Simulation summary

ordered Si₀.₁₂₅Ge₀.₈₇₅ in P4̄m2, no. 115, uniaxially strained by -3% along [110] / GFN1-xTB (tight binding) / lowest optical-branch frequency at the BZ center (negative for an imaginary mode): 53.49 cm-1
iron trigallide in P4₂/mnm, no. 136, constrained to the OsGa₃ lattice / HSE06 hybrid DFT / calculated minimum vertical band gap: 1.338 eV
TiNb2V in F-43m / MACE-MPA-0 (machine-learned potential) / V/N: 16.7 A^3/atom
OsNaO₃ in R3̄c, no. 167 / DFT (PBEsol) / lowest optical-branch frequency at the BZ center (negative for an imaginary mode): 82.98 cm-1
Sr₂OS in R3̄m, no. 166 / optB88-vdW / calculated E_gap: 2.38 eV
Tl₂YLaTe₃S in Pm, no. 6 / DSH / calculated E_gap: 1.74 eV
Ca₄H₃F₅ in P4̄3m, no. 215 / DFT (PBEsol) / electron band mass: 1.50 m₀
SnZnTi₆ in Pm3̄, no. 200 / HSEsol / calculated E_gap: 0.00 eV